Calculated properties

We ran r²SCAN on NdNi2Sb2 in P4/nmm and found that its total magnetic moment per atom is 0.69 μB per atom.
When S substituting for B in YIr3B2 in P6/mmm (1 in 12) is calculated with PBEsol, the near-Fermi-level density of states (DOS, window half-width ≈ 0.4 eV) is 0.339 states/eV per atom.
We ran optB86b-vdW on ZrNi5As in P4/mmm and found that its near-Fermi-level density of states (DOS, window half-width ≈ 0.4 eV) is 0.435 states/eV per atom.
When neutral antisite Rh on the Ge sublattice (3-fold site) in Ca₃Pt₂Rh₂Ge₄ in Immm (33-atom supercell) is calculated with LDA, the near-Fermi-level density of states (DOS, window half-width ≈ 0.4 eV) is 0.429 states/eV per atom.
We ran r²SCAN on a (100) slab of gersdorffite-Pca21 (nickel arsenide sulfide) (film 11.2 angstroms in thickness) and found that its near-Fermi-level density of states (DOS, window half-width ≈ 0.2 eV) is 0.454 states/eV per atom.
We ran PBEsol on F replacing N in La₃B₂N₄ in Immm (1/16 substitution) and found that its energy of substitution is -1.94 eV.
We ran r²SCAN on Cd replacing Al (site 1 of 2) in ordered Ga₀.₂₅Al₀.₇₅As in Pmm2 (1/12 substitution) and found that its length of lattice vector a is 4.028 Å, its lattice parameter b is 8.059 Å, its lattice parameter c is 5.701 Å, its average distance from the dopant site to its 4 nearest neighbors is 2.598 Å and its relative change in volume per atom is 1.220 %.
When a (010) slab of Ti₂Pd₃ in Cmcm (film 9.4 angstroms in thickness) is calculated with HSE06, the calculated bandgap energy is 0.00 eV.
We ran r²SCAN on a slab cut parallel to the (110) plane of MgY₂Ag (thickness ≈ 10 Å, Cu substituted for the outermost Ag) and found that its calculated bandgap energy is 0.00 eV.
When Au3ZnSn3 in R-3 is calculated with PET-OMAD-S (machine-learned potential), the G_Hill is 10.06 GPa, the polycrystalline Young's modulus (Hill) is 28.47 GPa, the C11 is 77.88 GPa, the C12 is 65.80 GPa, the C13 is 39.00 GPa and the C33 is 71.12 GPa.
When I replacing S (3-fold site) in LaCuS₂ in P2₁/c (1/16 substitution) is calculated with r²SCAN (remark: doubtful: the result may have an error that comes from the set-up or the analysis), the average distance from the dopant site to its 3 nearest neighbors is 2.982 Å.
We ran r2SCAN+rVV10 on Cs4Co2Se3SF2 in Cm (remark: doubtful) and found that its direction-averaged hole mass mh (harmonic mean) is 1.624 m₀.
We ran HSE06 on the (100) surface of BaCaCdAs2 in Cmc21 (8.8 Å film) and found that its conduction band minimum below the vacuum level is 2.80 eV.
When BeAg2SiTe4 in I-4 is calculated with r²SCAN, the electron band mass is 0.30 m₀.
When TaMoSe₄ in Pmma is calculated with PBEsol, the near-Fermi-level density of states (DOS, window half-width ≈ 0.4 eV) is 0.556 states/eV per atom.
When Si replacing Ga (site 3 of 4) in ordered In₀.₅Ga₀.₅P₀.₃₇₅As₀.₆₂₅ in P3m1 (1/12 substitution) is calculated with PBEsol (remark: doubtful), the energy of substitution is 1.15 eV.
When a (10-10) slab of Ba₂Au₆Ge₃ in P-62m (film 13.6 angstroms in thickness) is calculated with HSE06 (remark: doubtful: it includes the strain energy of another functional's geometry), the γ_surf is 0.46 J m-2.
When a (11-20) slab of CrNbCN in R3m (film 7.6 angstroms in thickness) is calculated with r²SCAN, the near-Fermi-level density of states (DOS, window half-width ≈ 0.2 eV) is 0.293 states/eV per atom, the DOS spin polarization near EF is 34.10 % and the max. atomic spin moment ms is 2.900 μ_B.
When EuHCl (europium hydride chloride) in P4/nmm is calculated with HSE06, the calculated bandgap energy is 2.40 eV.
When Zr2Sc4CoBi2 in Amm2 is calculated with MACE-MPA-0 (machine-learned potential), the volume per atom is 22.3 Å³ per atom.
When a (110) slab of YScCu₂ in P4/mmm (film 9.4 angstroms in thickness) is calculated with r²SCAN, the workfunction is 3.33 eV.
We ran r²SCAN on a neutral Au-on-Sc antisite in ScVAu4 in P4/mmm (24-atom cell) and found that its near-Fermi-level density of states (DOS, window half-width ≈ 0.4 eV) is 0.506 states/eV per atom, its DOS spin polarization near EF is 15.29 %, its net spin magnetization integrated over the cell is 8.948 μ_B and its max. atomic spin moment ms is 2.237 μ_B.
We ran PBEsol on Zr replacing Nb (4-fold site) in NaNb₃O₈ (sodium triniobate) in Pmmn (1/12 substitution) and found that its energy of substitution is 0.78 eV.
We ran MACE-MPA-0 (machine-learned potential) on Ga replacing Al in SrAl₂P₂ in P6₃/mmc (1/12 substitution) and found that its energy of substitution is 0.08 eV.
When TlCrOsO₆ in P312 is calculated with PET-OMat-S (machine-learned potential), the G_Hill is 22.71 GPa, the polycrystalline Young's modulus (Hill) is 56.22 GPa, the C11 is 152.9 GPa, the C12 is 75.12 GPa, the C13 is 9.44 GPa and the C33 is 15.22 GPa.
When Sr₂SbBr in R-3m is calculated with PBEsol, the Debye temperature (elastic) is 181.3 K.
We ran r²SCAN on neutral H at an interstitial site in Nb₇Rh in R-3m (32-atom supercell) and found that its largest displacement of a host atom is 0.067 Å.
When F replacing C in Ti₂GaC MAX phase (1/8 substitution) is calculated with r²SCAN, the length of lattice vector a is 3.073 Å, the lattice parameter c is 13.29 Å, the average distance from the dopant site to its 6 nearest neighbors is 2.215 Å and the relative change in volume per atom is -0.188 %.
We ran r2SCAN+D4 on AlSiO₃ in P-31m and found that its volume per atom is 10.7 Å³ per atom.
When a (100) slab of Fe₃Al₄ in I4/mmm (film 5.9 angstroms in thickness) is calculated with HISS (remark: doubtful: the cells may be in different spin or electronic states, so their differences needn't come from the stated change), the total magnetic moment per atom is 1.08 μB per atom.
We ran PBEsol on SnGe2SiSe4S4 in P2 (remark: doubtful) and found that its direction-averaged hole mass mh (harmonic mean) is 1.311 m₀.
When PdPtCuAl in Fmmm is calculated with HSE06, the bulk modulus K is 184 GPa.